Computed values

We ran r2SCAN+rVV10 on the (111) surface of Li4RhIrPd8Ag6In12 (space group F-43m) and found that its specific surface energy is 1.19 J/m^2.
We ran r2SCAN meta-GGA on tetragonal GaInN2(100) (space group P-4m2, tetragonal) and found that its specific surface energy is 1.71 J/m^2.
When triclinic Ta4IrIn3Bi7TlO28(100) (space group P1, triclinic) is calculated with r2SCAN meta-GGA (remark: may be polar), the specific surface energy is 0.91 J/m^2.
When a (01-12) slab of trigonal magnesium niobate (MgNb2O6) (space group P-3, trigonal) is calculated with r2SCAN meta-GGA, the specific surface energy is 0.71 J/m^2.
When monoclinic Al2AuAgO4(11-1) (space group P2/m, monoclinic) is calculated with r2SCAN meta-GGA, the specific surface energy is 0.99 J/m^2.
We ran r2SCAN+rVV10 on chalcopyrite MgGeSb2(111) (remark: may be polar) and found that its specific surface energy is 0.69 J/m^2.
When the (012) surface of C4N4S3 (space group Pbcn) is calculated with r2SCAN+rVV10, the specific surface energy is 0.19 J/m^2.
When the (001) surface of FeCo6Ge3 (space group P21/m) is calculated with r2SCAN meta-GGA, the specific surface energy is 1.34 J/m^2.